{"formula": "bixbyite indium oxide", "case": "nitrogen-zinc pair (N_O–Zn_In), charge +3, spin 1/2, on the In site with 6 O at a mean 2.19 Å, about C1 symmetry, nucleus: In with 6 O at 2.11 to 2.36 Å, 3.43 Å from the atom with the most spin", "xc": "PBEsol on HSE06 geometries", "indium-115 quadrupole coupling constant eQV_zz/h [MHz]": 246, "local spin population from Voronoi analysis [electrons]": 0.007}
{"formula": "zinc blende boron nitride", "case": "boron-site zinc, M_tot = 2 μ_B at q = +1, M_tot = 1 μ_B at q = 0", "xc": "HISS", "remark": "such values missed their lab check", "photoluminescence linewidth at 0 K for recombination of a conduction-band electron with the defect in charge state +1 [eV]": 0.55}
{"formula": "alpha-gallium nitride", "case": "silicon-vacancy pair (Si_Ga–V_Ga), M_tot = 1 μ_B at q = -1, M_tot = 0 μ_B at q = -2", "xc": "r2SCAN + one-dimensional multiphonon theory with HSE06 coupling", "remark": "from an extrapolated curve; other routes probably dominate; such values missed their lab check badly, and real capture can be far faster", "hole trapping cross-section at room temperature, direct multiphonon mechanism, trap charge -2 before capture [cm²]": 4.2e-19}
{"formula": "gallium arsenide", "sg": "F4̄3m", "case": "under (111)[11̄0] shear, all other stress components relaxed", "xc": "DFT-r2SCAN", "length of the most stretched Ga–As bond at 38.5% shear strain [Å]": 2.580}